Computed values

| crystal | functional | remark | nearest-neighbour Al_ads–Ir_surf distance [Å] | minimum Al-Al bond length between adsorbate and surface [Å] | nearest-neighbour F_ads–Al_surf distance [Å] | nearest-neighbour H_ads–Ir_surf distance [Å] | longest aluminum-fluorine bond length in the adsorbate [Å] |
|---|---|---|---|---|---|---|---|
| AlHF2 on Al/Ir-terminated IrAl(110) | rev-vdW-DF2 | a bond is so stretched that an adsorbate may be little more than its pieces | 2.45 | 2.72 | 1.93 | 1.64 | 1.80 |